Computed values

Q: What does r2SCAN on HSE06 geometries give for the Sr_Hf–Sr_Hf center in HfO2 (hafnium oxide) [Pca2_1] (charge 0, spin 1, about C1 symmetry, nucleus: Hf with 7 O at 2.02 to 2.27 Å, 4.01 Å from the atom with the most spin) (remark: the electron may be partly the host's own; the isotropic part lacks core polarization)?
A: The ¹⁷⁷Hf isotropic hyperfine parameter a_iso is 11.7 MHz and the ¹⁷⁷Hf anisotropic hyperfine parameter b (A∥ = a + 2b) is 3.09 MHz.

Task: estimate the ωB97M-V/SMD//B3LYP-D4 with no outer waters result for aqueous [Hg(C2H7NO)(OH)]⁺ (distorted T-shaped, singlet, ligand bound by 1 alcohol OH and 1 amine N, protonated at coordinated alcohol O; ligand, in any protonation state: ethanolamine).
Answer: E_HOMO -10.786 eV, LUMO eigenvalue (state may have diffuse character) 0.273 eV, ΔE_solv (continuum model) -321.0 kJ/mol and molecular dipole moment referenced to the center of mass 10.66 D

Q: What does r2SCAN+rVV10//rev-vdW-DF2 give for CH3OH adsorbed on the (0001) surface of ruthenium precovered with 1.3 cod per nm² (1.59 nm² cell, cod: 1,5-cyclooctadiene) (remark: the same calculation in rev-vdW-DF2 missed its lab check on clean surfaces; the clean surface's cell may differ in width)?
A: The ΔE_ads relative to the clean surface (positive = weaker adsorption) is 0.17 eV.

Task: estimate the r2SCAN+rVV10 result for the ligand transfer Cl* + H(Me2amd) → Me2amd* + HCl (Me2amd = N,N'-dimethylacetamidinate), which hands Me2amd to a top Co atom (originally bonded to 5 Cl) on CoCl2(10-14) (1.49 nm² cell) (remark: not checked against measurements; the product has a lower form).
Answer: energy of reaction between the separated reactants and the separated products 0.73 eV and energy to desorb the gaseous product 0.56 eV